DFT results

| Compound | Symmetry | System | Method | Ionization potential (IP) [eV] |
|---|---|---|---|---|
| (010)-oriented ordered AgCl0.5Br0.5 surface | #42 | thickness t = 11.8 Å | PBEsol | 6.04 |
| Hf3TiS2Se6 | #12 | free-standing 2D crystal, 1L | rVV10 | 5.64 |